DFT results

compound, space group, system, method, antisite fraction at 1000 K from an MLIP-based cluster expansion [%], ordering energy ΔE_ord (CE trained on ML potential energies) [meV per atom]
TiCo2Si, "Fm-3m, #225", pair: Si Ti, "PET-OMATPES, in a cluster expansion on structures that the potential relaxed and DFT didn't", 0.0, 198